crystal, space group, theory, remark, result
Sr2TaO3N, Immm, r2SCAN, -, pressure coefficient of the band gap dE_g/dP -11.7 meV/GPa; computed slope of Eg versus the natural logarithm of volume 1.72 eV; computed V(∂Eg^dir/∂V) 1.72 eV; bulk modulus −V(∂P/∂V) 147 GPa
Ag2AuGaF6, C2/m, r2SCAN, -, pressure coefficient of the band gap dE_g/dP -41.0 meV/GPa; computed slope of Eg versus the natural logarithm of volume 2.08 eV; computed V(∂Eg^dir/∂V) 1.37 eV; bulk modulus −V(∂P/∂V) 50.8 GPa
tetragonal La2CoO4, I4/mmm, r2SCAN+U, -, pressure coefficient of the band gap dE_g/dP -39.4 meV/GPa; computed slope of Eg versus the natural logarithm of volume 6.08 eV; computed V(∂Eg^dir/∂V) 4.30 eV; logarithmic volume derivative of the magnetic moment 0.12; bulk modulus −V(∂P/∂V) 154 GPa
C12H34Gd2N2O26P4, P-1, r2SCAN+rVV10, -, pressure coefficient of the band gap dE_g/dP 34.2 meV/GPa; computed slope of Eg versus the natural logarithm of volume -1.04 eV; computed V(∂Eg^dir/∂V) -0.92 eV; logarithmic volume derivative of the magnetic moment 0.00; bulk modulus −V(∂P/∂V) 30.5 GPa
Rb2Bi2(SeO3)3F2, Cm, r2SCAN, -, pressure coefficient of the band gap dE_g/dP 80.5 meV/GPa; computed slope of Eg versus the natural logarithm of volume -3.20 eV; computed V(∂Eg^dir/∂V) -2.68 eV; bulk modulus −V(∂P/∂V) 39.7 GPa
hexagonal Pm2O3, -, r2SCAN, 4f levels left out, pressure coefficient of the band gap dE_g/dP 12.1 meV/GPa; computed slope of Eg versus the natural logarithm of volume -1.63 eV; computed V(∂Eg^dir/∂V) -0.05 eV; bulk modulus −V(∂P/∂V) 134 GPa
Ag2Zr3OF12, R-3m, r2SCAN, -, pressure coefficient of the band gap dE_g/dP -58.3 meV/GPa; computed slope of Eg versus the natural logarithm of volume 4.30 eV; computed V(∂Eg^dir/∂V) 4.10 eV; bulk modulus −V(∂P/∂V) 73.7 GPa
Ga4GeSb2Se, I-42m, r2SCAN+rVV10, -, pressure coefficient of the band gap dE_g/dP 70.0 meV/GPa; computed slope of Eg versus the natural logarithm of volume -4.04 eV; computed V(∂Eg^dir/∂V) -4.04 eV; bulk modulus −V(∂P/∂V) 57.7 GPa
C24H16Br4Cu2FeN8, P-1, r2SCAN+rVV10, -, pressure coefficient of the band gap dE_g/dP 7.0 meV/GPa; computed slope of Eg versus the natural logarithm of volume -0.13 eV; computed V(∂Eg^dir/∂V) -0.40 eV; bulk modulus −V(∂P/∂V) 18.3 GPa
SrHfWO6, P-31c, r2SCAN, -, pressure coefficient of the band gap dE_g/dP 10.4 meV/GPa; computed slope of Eg versus the natural logarithm of volume -0.89 eV; computed V(∂Eg^dir/∂V) -0.30 eV; bulk modulus −V(∂P/∂V) 85.9 GPa
C9H6O, P212121, r2SCAN+rVV10, -, pressure coefficient of the band gap dE_g/dP -154 meV/GPa; computed slope of Eg versus the natural logarithm of volume 1.69 eV; computed V(∂Eg^dir/∂V) 1.59 eV; bulk modulus −V(∂P/∂V) 11.0 GPa
Ba8Zr3Sb4O24, I4/mmm, r2SCAN, -, pressure coefficient of the band gap dE_g/dP 59.5 meV/GPa; computed slope of Eg versus the natural logarithm of volume -8.23 eV; bulk modulus −V(∂P/∂V) 138 GPa
C4H10O, P1, r2SCAN+rVV10, -, pressure coefficient of the band gap dE_g/dP 241 meV/GPa; computed slope of Eg versus the natural logarithm of volume -2.66 eV; computed V(∂Eg^dir/∂V) -2.68 eV; bulk modulus −V(∂P/∂V) 11.1 GPa
BaGa2Sb2, Pnma, r2SCAN+rVV10, -, pressure coefficient of the band gap dE_g/dP -10.0 meV/GPa; computed slope of Eg versus the natural logarithm of volume 0.42 eV; computed V(∂Eg^dir/∂V) 0.06 eV; bulk modulus −V(∂P/∂V) 42.2 GPa
YAgMgF6, P42nm, r2SCAN, -, pressure coefficient of the band gap dE_g/dP -11.4 meV/GPa; computed slope of Eg versus the natural logarithm of volume 0.88 eV; computed V(∂Eg^dir/∂V) 0.76 eV; bulk modulus −V(∂P/∂V) 77.9 GPa
C12H23N2P, Cmc2_1, r2SCAN+rVV10, -, pressure coefficient of the band gap dE_g/dP -32.8 meV/GPa; computed slope of Eg versus the natural logarithm of volume 0.34 eV; computed V(∂Eg^dir/∂V) 0.34 eV; bulk modulus −V(∂P/∂V) 10.4 GPa